First-principles data

With r²SCAN, we obtain for Y2IrZnC (#123) a reflectivity at 450 nm of 47 %, a reflectivity at 550 nm of 47 %, a reflectivity at 633 nm of 51 % and a reflectivity at 650 nm of 51 %.

With r²SCAN, we obtain for Nb6NiC4 (#63) a reflectivity at 450 nm of 47 %, a reflectivity at 550 nm of 52 %, a reflectivity at 633 nm of 54 % and a reflectivity at 650 nm of 55 %.

Calculations on CuSe2 (Pa-3) with r²SCAN yield a reflectivity at 450 nm of 41 %, a reflectivity at 550 nm of 34 %, a reflectivity at 633 nm of 24 % and a reflectivity at 650 nm of 22 %.

Calculations on Hf2CuAl (Amm2) with r²SCAN yield a reflectivity at 450 nm of 38 %, a reflectivity at 550 nm of 45 %, a reflectivity at 633 nm of 48 % and a reflectivity at 650 nm of 49 %.

Calculations on Mg6GaO8 (Fm-3m) with r²SCAN yield a reflectivity at 450 nm of 3 %, a reflectivity at 550 nm of 2 %, a reflectivity at 633 nm of 5 % and a reflectivity at 650 nm of 6 %.

With r²SCAN, we obtain for Sc6Zn5Ge (#65) a reflectivity at 450 nm of 47 %, a reflectivity at 550 nm of 52 %, a reflectivity at 633 nm of 55 % and a reflectivity at 650 nm of 55 %.

With r²SCAN, we obtain for Ba3RuO7 (P4/mbm) a reflectivity at 450 nm of 39 %, a reflectivity at 550 nm of 29 %, a reflectivity at 633 nm of 30 % and a reflectivity at 650 nm of 33 %.

With r²SCAN, we obtain for NiInSn (#216) a reflectivity at 450 nm of 64 %, a reflectivity at 550 nm of 63 %, a reflectivity at 633 nm of 48 % and a reflectivity at 650 nm of 46 %.